When a beryllium interstitial (Be_i) in diamond cubic silicon [Fd-3m] (S = 1/2 center, net charge +1, point symmetry ~D3d) is calculated with DD-PBE0 on HSE06 geometries, the net unpaired spin on all beryllium atoms combined is 0.32 electrons and the net unpaired spin on all silicon atoms combined is 0.68 electrons.